Computed values

- BiAuTe in P3m1, trigonal: r2SCAN+rVV10 absorption of a small sphere in water (400 to 700 nm) 8.1 μm²/μm³, absorption of a small sphere in water (700 to 1350 nm) 1.7 μm²/μm³
- YTiIr in P4/nmm: r2SCAN absorption of a small sphere in water (400 to 700 nm) 14 μm²/μm³, absorption of a small sphere in water (700 to 1350 nm) 6.6 μm²/μm³
- Sc₂NiGe₂ in P4/mbm, tetragonal: r2SCAN absorption of a small sphere in water (400 to 700 nm) 13 μm²/μm³, absorption of a small sphere in water (700 to 1350 nm) 5.3 μm²/μm³
- Ca₇Ag₂Au₂ in Imm2, orthorhombic: r2SCAN absorption of a small sphere in water (400 to 700 nm) 55 μm²/μm³, absorption of a small sphere in water (700 to 1350 nm) 5.0 μm²/μm³
- TmCuSb₂ in P4/nmm, tetragonal: r2SCAN absorption of a small sphere in water (400 to 700 nm) 12 μm²/μm³, absorption of a small sphere in water (700 to 1350 nm) 6.0 μm²/μm³
- Mg6PtAg5 in Cmmm: r2SCAN absorption of a small sphere in water (400 to 700 nm) 16 μm²/μm³, absorption of a small sphere in water (700 to 1350 nm) 2.4 μm²/μm³
- Mg2Ag5Al3 in C2/m: r2SCAN absorption of a small sphere in water (400 to 700 nm) 12 μm²/μm³, absorption of a small sphere in water (700 to 1350 nm) 3.7 μm²/μm³
- BaSr₃Mg₈ in R3m, rhombohedral: r2SCAN absorption of a small sphere in water (400 to 700 nm) 34 μm²/μm³, absorption of a small sphere in water (700 to 1350 nm) 3.5 μm²/μm³
- Ag₆Se₂F in C2/m, monoclinic: r2SCAN absorption of a small sphere in water (400 to 700 nm) 13 μm²/μm³, absorption of a small sphere in water (700 to 1350 nm) 4.3 μm²/μm³
- TiPt₈ in I4/mmm, tetragonal: r2SCAN absorption of a small sphere in water (400 to 700 nm) 8.9 μm²/μm³, absorption of a small sphere in water (700 to 1350 nm) 3.2 μm²/μm³
- Rh₂Au₂Zn₃ in R3̄m, rhombohedral: r2SCAN absorption of a small sphere in water (400 to 700 nm) 17 μm²/μm³, absorption of a small sphere in water (700 to 1350 nm) 5.0 μm²/μm³
- Mg₂Ag₆Zn₃ in C2/m, monoclinic: r2SCAN absorption of a small sphere in water (400 to 700 nm) 16 μm²/μm³, absorption of a small sphere in water (700 to 1350 nm) 2.3 μm²/μm³